Q: What does MACE-MPA-0 (machine-learned potential) give for PdNiBi2 in P-3m1, no. 164?
A: The C44 is 42.15 GPa.

Task: estimate the PBEsol result for a neutral N vacancy defect (site 2 of 3) in InAl3N3P in Cm, no. 8 (24-atom cell).
Answer: average nearest-neighbor outward relaxation at the defect site 0.069 angstrom and displacement d_max of the most displaced host atom 1.331 angstrom

Q: What does optB88-vdW give for a 2D sheet of 1T-TiSe2 in P-3m1, no. 164 (3 layers)?
A: The electron work function is 5.53 eV.

Q: What does LAK give for the (11-20) facet of B2NP in R3m, no. 160 (8.7 Å film) (remark: doubtful: it includes the strain energy of another functional's geometry)?
A: The surface formation energy is 0.42 J m-2.